PBE+D3(BJ)-ATM run on zinc-blende gallium nitride (F-43m, No. 216), (001)-plane biaxial strain: +1.2% finished: E_strain = 2.530 meV atom⁻¹, average in-plane stress (tensile positive) = 2.890 GPa
LDA run on ZrNCl, sheet, +1.5% uniaxial strain in its plane, at right angles to a shortest lattice vector, other dimensions held finished: E_strain = 2.091 meV atom⁻¹, in-plane uniaxial stress (+ tensile, − compressive) = 2.394 N/m
bond-order (force field) run on Cd5SeTe4 (R3m), -0.8% biaxial strain in the (0001) plane finished: E_strain = 0.940 meV atom⁻¹, average in-plane stress (tensile positive) = -0.586 GPa
SevenNet-0 (machine-learned potential) run on Sn4SSe2Te (Pmmm, No. 47), applied [001]–[010] shear of +4.5% finished: E_strain = 0.317 meV atom⁻¹, stress in shear = 0.215 GPa